First-principles data

lead hafnium tin oxide (Pb₂HfSnO₆) (R3, rhombohedral), Al incorporated on the Pb sublattice (Al_{Pb}) (site 1 of 2), 1-in-6 replacement; DFT (PBEsol); substitution energy E_sub: -1.39 eV
calcium zinc arsenide (Ca₃Zn₂As₄) (C2/m, monoclinic), (010) surface plane, thickness t = 6.2 Å; hybrid DFT (HSE06); EA: 3.43 eV
InAl₂NAs₂(010) slab (Cm, monoclinic), thickness t = 7.5 Å; MS-PBEl; ionization potential: 5.05 eV
palladium platinum antimonide (PdPt₂Sb₂) (R3̄m, rhombohedral); DFT (PBEsol); density of states within about 0.2 eV of the Fermi energy: 0.367 states/eV per atom; shear modulus (VRH average): 30.74 GPa; Young's modulus E in the Hill approximation: 86.11 GPa; C11: 174.9 GPa; C12: 140.7 GPa; C13: 111.1 GPa
Ti-Ru-Cu compound Ti₅Ru₄Cu (P4/m, tetragonal), neutral N in an interstitial position (Nᵢ), 30-site supercell; DFT (PBEsol); density of states within about 0.4 eV of the Fermi energy: 0.556 states/eV per atom
Sc2In2GaN5 (R-3m), neutral Sc-on-In antisite, 30-atom cell, from the pure elements; PET-OMAD-S (machine-learned potential); defect formation enthalpy ΔHf: -4.40 eV
gold fluoride (Au₃F₈) (P2₁/c, monoclinic), O incorporated on the F sublattice (O_{F}) (site 1 of 4), 6.25% O-doped; rVV10; density of states within about 0.4 eV of the Fermi energy: 0.302 states/eV per atom
rock-salt KH, neutral H vacancy (V_{H}), 32-atom supercell, K-rich conditions; SevenNet-0+D3(BJ) (machine-learned potential); defect formation enthalpy ΔHf: -0.33 eV
Pd4Cu3Sn2 (C2/m); DFT (PBEsol) (remark: without LO-TO splitting); maximum zone-center phonon frequency (no LO-TO splitting): 204 cm-1
SrFeO₆I(112̄0) slab (P312, trigonal), thickness t = 5.2 Å; DFT (r2SCAN) (remark: not the ground state); ionization potential: 6.35 eV
potassium sodium phosphide (KNa₂P), (110) surface slab, around 8 Å in thickness, indices relative to the ordered structure's axes, outermost Na exchanged for Ag; DFT (r2SCAN); work function Φ: 3.23 eV
orthorhombic CuGeO3 (Pmma), Pt substituting for Ge, 1 in 8; r²SCAN+D3(BJ) (remark: not the ground state; doubtful); substitution energy E_sub: 6.81 eV
Mg-Zr-Rh compound MgZrRh (Pnma, orthorhombic), Pd incorporated on the Rh sublattice (Pd_{Rh}), 1-in-8 replacement; optB88-vdW; density of states within about 0.4 eV of the Fermi energy: 0.610 states/eV per atom
Sc8As3SeS4 (R-3m), I substituting for S (site 1 of 2), 1 in 8; hybrid DFT (HSE06); substitution energy E_sub: 3.63 eV
La-Pd-Al compound La₂PdAl₆ (P3̄m1, trigonal), (101̄0) surface plane, thickness t = 5.2 Å; DFT (r2SCAN); work function Φ: 2.60 eV
NiAlNO(101) slab (P4/nmm, tetragonal), thickness t = 9.4 Å; DFT (LDA); computed energy gap: 0.00 eV